Calculated properties

| compound | symmetry | case | method | remark | calculated band gap [eV] |
|---|---|---|---|---|---|
| tetragonal AuInGeSe<sub>4</sub> | I-4 | - | PBE0 | - | 1.84 |
| trigonal PdTeSe | P-3m1 | 4:4 superlattice | HSEsol | - | 0.00 |
| orthorhombic Ta<sub>2</sub>Nb<sub>2</sub>FePt | Cmme | 1:1 superlattice | HISS+SOC | - | 0.00 |
| TaRu2In | Fm-3m | - | HSE06 | doubtful | 0.39 |
| tetragonal Ti<sub>2</sub>CoAl<sub>2</sub> | I4mm | - | GAM | - | 0.00 |
| orthorhombic NiPtGe<sub>4</sub> | P2<sub>1</sub>2<sub>1</sub>2 | 2:2 superlattice | HISS | - | 0.00 |
| monoclinic BaCaSeTe | P2<sub>1</sub>/m | - | GLLB-SC | - | 3.13 |
| tetragonal Mg<sub>2</sub>STe | I-42d | - | TASK | - | 4.32 |
| monoclinic Ba<sub>2</sub>AgIrS<sub>4</sub> | C2/m | 1:1 superlattice | r2SCAN+rVV10 | - | 0.00 |
| Y2PtAl | Amm2 | - | HSE06 | - | 0.00 |
| Ag2BiSb | Pmma | 1 + 1 superlattice | mBEEF | - | 0.00 |
| rhombohedral Hf<sub>3</sub>Nb<sub>3</sub>Si<sub>2</sub> | R32 | 1:1 superlattice | HSE06 | - | 0.00 |